First-principles data

PBE+D3(BJ) run on Bi1 Sb1 Te3 (R3m), ε_[11-20] = +1.5%, uniaxial finished: strain energy = 1.117 meV/atom, uniaxial stress (+ tensile, − compressive) = 0.732 GPa
PET-MAD-S 1.6 (machine-learned potential) run on CsCuZrN2 (P-4m2) (remark: without LO-TO splitting) finished: highest-frequency Γ mode without LO–TO splitting = 532 1/cm
PBEsol run on Ag1 I3 Rb2 (P-3m1), with the lattice vectors of K2AgI3 (remark: doubtful) finished: reciprocal of the direction-averaged inverse hole effective mass = 1.557 m₀
SevenNet-l3i5 (machine-learned potential) run on Al2 Ba1 O6 Zr1 (R32) finished: minimum optical phonon frequency ω_min at the Γ point (imaginary modes negative) = -228.9 1/cm
r²SCAN run on In4 S1 Se2 Te1 (P3m1) (remark: doubtful: it includes the strain energy of another functional's geometry) finished: enthalpy of formation = -0.60 eV per atom
PBEsol run on TiTaW2 (P-3m1), +2% uniaxial strain along [11-20], other dimensions held finished: average distance from each atom to its closest neighbor = 2.709 Å, minimum first-shell coordination distance d_min of Ta = 2.703 Å, d_max from Ta to its first coordination shell = 3.208 Å
PET-OMat-S (machine-learned potential) run on ordered Zr0.25Ti0.75O2 (Pm), ε_[100] = -2%, uniaxial finished: cell volume per atom = 17.8 Å3/atom
SCAN run on As1 Ga3 N2 (Imm2) (remark: doubtful: it includes the strain energy of another functional's geometry) finished: enthalpy of formation = -0.30 eV per atom
LDA run on Ge2SSe, sheet, +1% uniaxial strain along a shortest lattice vector finished: strain energy = 0.429 meV/atom, in-plane uniaxial stress (+ tensile, − compressive) = 0.364 N/m
PBE run on Ba1 Fe4 P4 Zr1 (C2/m), biaxially strained by +1.6% in the (100) plane, cell otherwise fixed finished: DOS near E_F (about ±0.2 eV) = 0.639 states/eV per atom, mean biaxial stress (tension positive) = 5.633 GPa
PBEsol run on SrCaCu2O4 (P4/mmm), -0.5% biaxial strain in the (001) plane finished: a = 3.835 Å, unit cell dimension c = 6.584 Å, volumetric mass density = 5.468 g/cm^3, average distance from each atom to its closest neighbor = 2.070 Å, minimum first-shell coordination distance d_min of Ca = 2.470 Å, d_max from Ca to its first coordination shell = 2.470 Å
PBE+D3(BJ) run on Se2 Si1 (Ibam), with the lattice vectors of SiS2 finished: bulk modulus K = 29 GPa